DFT results

formula & case & method & remark & harmonic wavenumber (intensity-weighted mean) [cm-1] & harmonic wavenumber with D in place of H [cm-1] \\
\hline
Si(110) slab with H atoms on the remaining surface sites & band of the bend of SiH bonded to three Si (mixed with the bend of SiH bonded to Ge and two Si; 4 modes per cell) at the reacting site after the step Cl* + H* → HCl(g) (at two bonded surface atoms (Si-Cl and Ge-H)), 1.3 nm² cell & r²SCAN+rVV10 & the product may have lower forms & 625 & 467 \\